[PBEsol] orthorhombic CGe9 (space group Imm2, #44): heat of formation = 0.2 eV per atom
[r²SCAN] VWO5 (space group I4mm): heat of formation = -2.2 eV per atom
[LDA] monoclinic CoMgO4Pt2 (space group P2/m, #10) (remark: doubtful: it includes the strain energy of another functional's geometry): heat of formation = -1.5 eV per atom
[revTPSS] tetragonal Ag2Hf2O5 (space group P4/mmm, #123) (remark: doubtful: it includes the strain energy of another functional's geometry): heat of formation = -2.1 eV per atom
[PBEsol] rhombohedral LuSe2Tl (space group R-3m, #166): heat of formation = -1.3 eV per atom
[AM05] SnGe4Se5 (space group Cm) (remark: doubtful: it includes the strain energy of another functional's geometry): heat of formation = -0.3 eV per atom
[PBE+D3(BJ)] tetragonal O2SnZn (space group P4/nmm, #129): heat of formation = -1.2 eV per atom
[rVV10] tetragonal SrZrO3 (strontium zirconium oxide) (space group P4mm, #99) (remark: doubtful: it includes the strain energy of another functional's geometry): heat of formation = -3.5 eV per atom; vs expt.: SrZrO3 (Pnma): formation enthalpy -1767.3 kJ/mol (298 K)
[MACE-MPA-0 (machine-learned potential)] Heusler MnNi2Sb (space group Fm-3m, #225): heat of formation = -0.1 eV per atom
[PBE+U] tetragonal Ba3CrO5 (space group I4/mcm, #140): heat of formation = -2.8 eV per atom
[vdW-DF] tetragonal Cr2Hf2N5Zr (space group I4/mmm, #139) (remark: doubtful: it includes the strain energy of another functional's geometry): heat of formation = -1.4 eV per atom
[LDA] wurtzite InP (space group P63mc): heat of formation = -0.2 eV per atom; vs expt.: InP (F-43m): formation enthalpy -88.7 kJ/mol (298 K)
[PBE] orthorhombic B2Ru5ScV2 (space group Cmmm, #65): heat of formation = -0.5 eV per atom
[LAK] tetragonal GeSb2Se4 (space group I-4m2, #119) (remark: doubtful: it includes the strain energy of another functional's geometry): heat of formation = 0.0 eV per atom
[PBE] Pd3AgSn (space group R3m): heat of formation = 0.1 eV per atom
[r²SCAN] orthorhombic LuTaO4 (lutetium orthotantalate) (space group Cmmm, #65): heat of formation = -3.5 eV per atom